{"compound": "Mg3CrH7", "space_group": "Cmcm", "method": "HSE", "calculated least direct gap [eV]": 1.11}
{"compound": "TlGdMnS3", "space_group": "#63", "method": "r2SCAN+rVV10", "mean Bader charge (Tl) [e]": 0.66, "mean Bader charge (Gd) [e]": 1.90, "mean Bader charge (Mn) [e]": 1.12, "mean Bader charge (S) [e]": -1.22}
{"compound": "Zr3NiPtAuZn3", "space_group": "#174", "method": "r²SCAN", "states at the Fermi level [per eV per atom]": 0.57}
{"compound": "Mg2GaVN4", "space_group": "#31", "method": "r²SCAN", "field gradient Vzz (Mg) [×10²¹ V/m²]": -0.98, "field gradient's asymmetry (Mg)": 0.35, "quadrupole coupling size (Mg) [MHz]": 4.74, "highest NQR line (Mg) [MHz]": 1.39, "field gradient Vzz (Ga) [×10²¹ V/m²]": 1.93, "field gradient's asymmetry (Ga)": 0.60}
{"compound": "Cr3Ir2N", "space_group": "#213", "method": "r²SCAN", "net magnetic moment [μB/atom]": 0.00}
{"compound": "Ba3InBi", "space_group": "#12", "method": "r2SCAN+rVV10", "states at the Fermi level per eV per atom of its element (Ba 5d)": 0.66, "states at the Fermi level per eV per atom of its element (In 5s)": 0.018, "states at the Fermi level per eV per atom of its element (In 5p)": 1.44, "states at the Fermi level per eV per atom of its element (Bi 6s)": 0.018, "states at the Fermi level per eV per atom of its element (Bi 6p)": 0.45}
{"compound": "BaNi2Al9", "space_group": "P6/mmm", "method": "r²SCAN", "nearest neighbours (Ni–Al) [Å]": 2.28, "nearest neighbours (Ba–Al) [Å]": 3.54}
{"compound": "KPb2MnBr8", "space_group": "#10", "method": "r2SCAN+U+rVV10", "states at the Fermi level per eV per atom of its element (Pb 6s)": 0.25, "states at the Fermi level per eV per atom of its element (Pb 6p)": 0.023, "states at the Fermi level per eV per atom of its element (Mn 3d)": 0.31, "states at the Fermi level per eV per atom of its element (Br 4p)": 0.37}
{"compound": "AgSe4", "space_group": "P21/c", "method": "r2SCAN+rVV10", "permittivity at 633 nm (ε1)": -2.8, "permittivity at 633 nm (ε2)": 11}
{"compound": "Ca3CuGe3", "space_group": "#12", "method": "r²SCAN", "interband ε2 (3 eV)": 15, "interband ε2 (5 eV)": 6.8}
{"compound": "dichromium carbide (Cr2C)", "space_group": "#162", "method": "r²SCAN", "electrons per atom (filled shells, Cr 3d)": 5.0, "band centre from the Fermi level (filled shells, Cr 3d) [eV]": -2.59, "electrons per atom (filled shells, C 2p)": 3.4, "band centre from the Fermi level (filled shells, C 2p) [eV]": -4.78}
{"compound": "LaYIrGa", "space_group": "Amm2", "method": "r²SCAN", "interband ε2 (3 eV)": 9.9, "interband ε2 (5 eV)": 8.3}